DFT results

1. B6PAs3Sb2 in P3m1: PET-OMat-S (machine-learned potential) formation energy per atom 0.2 eV atom⁻¹
2. YAlSi in #63: DFT (r2SCAN) formation energy per atom -0.5 eV atom⁻¹
3. ZrPt3S8 in #164: BEEF-vdW (remark: doubtful: it relaxed to a cell whose proportions differ from the given one's by over 8%) formation energy per atom -0.6 eV atom⁻¹
4. InCdF3 in #221: vdW-DF-cx formation energy per atom -2.1 eV atom⁻¹
5. B5P3Sb2 in #160: DFT-LDA formation energy per atom 0.0 eV atom⁻¹
6. Al2SSe2 in #8: DFT (PBEsol) formation energy per atom -0.9 eV atom⁻¹
7. BeZn3S4 in #121: DFT (PBEsol) formation energy per atom -0.9 eV atom⁻¹
8. Hf3TiIr4 in #44: DFT (PBEsol) formation energy per atom -0.8 eV atom⁻¹